Q: What does LDA give for V3Nb3Ge2Si [P-62m]?
A: The DOS within ~0.2 eV of E_F is 1.232 states/eV per atom, the spin polarization near E_F is -5.96 % and the maximum atom-resolved spin moment is 0.189 Bohr magnetons.

Task: estimate the r2SCAN result for Ni3InSnS2 [R-3m] (ε_biax = +1.5% in the (0001) plane, all other strains zero).
Answer: DOS within ~0.2 eV of E_F 0.462 states/eV per atom, strain energy E_s 4.066 meV/atom and average in-plane stress (tensile positive) 2.572 GPa

Task: estimate the r2SCAN result for BaHg2P2 [P-3m1] (at the lattice parameters of RaHg2P2).
Answer: DOS within ~0.2 eV of E_F 0.051 states/eV per atom

Task: estimate the LDA result for CoNi2Sn [P4/mmm].
Answer: DOS within ~0.2 eV of E_F 1.266 states/eV per atom, Fermi velocity averaged over the Fermi surface 1.548 10⁵ m/s, spin polarization near E_F -48.92 % and maximum atom-resolved spin moment 0.624 Bohr magnetons

Task: estimate the HSE06 result for SnPbAs2 [R3m] ([11-20], [1-100] shear strain component = +3.6%).
Answer: DOS within ~0.2 eV of E_F 0.382 states/eV per atom and Fermi velocity averaged over the Fermi surface 8.381 10⁵ m/s

Task: estimate the r2SCAN result for Ta3B2 [P4/mbm] (under biaxial strain of -3% in the (110) plane).
Answer: DOS within ~0.2 eV of E_F 0.248 states/eV per atom, strain energy E_s 41.48 meV/atom and average in-plane stress (tensile positive) -18.45 GPa

Task: estimate the optB86b-vdW result for GeSi6C [Amm2].
Answer: DOS within ~0.2 eV of E_F 0.091 states/eV per atom

Task: estimate the optB88-vdW result for Sr2Pd4As3Sb [P-4m2].
Answer: DOS within ~0.2 eV of E_F 0.514 states/eV per atom

Task: estimate the PBEsol result for TiNb5NiPt [Pmm2] (-1.5% biaxial strain in the (100) plane).
Answer: DOS within ~0.2 eV of E_F 0.796 states/eV per atom, strain energy E_s 9.827 meV/atom and average in-plane stress (tensile positive) -6.703 GPa

Task: estimate the PBEsol+SOC result for SrReTeO6 [P312].
Answer: DOS within ~0.2 eV of E_F 0.427 states/eV per atom, maximum atom-resolved spin moment 0.716 Bohr magnetons and largest orbital moment magnitude on any atom 0.157 Bohr magnetons

Q: What does LDA give for InLaAu2Zn2 [C2/m]?
A: The DOS within ~0.2 eV of E_F is 0.508 states/eV per atom.

Q: What does v2-sregTM give for Re3Se2Te4 [P-6m2]?
A: The DOS within ~0.2 eV of E_F is 0.668 states/eV per atom, the spin polarization near E_F is 46.50 % and the maximum atom-resolved spin moment is 0.825 Bohr magnetons.